Crystal, Case, Method, avg. bond length (stretching bonds) [Å], Longitudinal Cartesian force constant between the bonded atoms [eV/Å²], Assigned motion's contribution to the vibrational band [%]
α-cristobalite SiO₂(101) with a single-silanol density of 4.9 nm⁻², "band of the antisymmetric Al-O stretch of OH bonded to Al (one mode per cell) at the reacting site before the step Al-O-H* + HfCl4 → Al-O-HfCl3* + HCl (earlier: AlMe3 monomer binds at O-H and loses Me as CH4, then H2O replaces the grafted group's Me with OH, releasing CH4 (twice)), 1.6 nm² per periodic cell", r²SCAN+rVV10, 1.723, 20.5, 61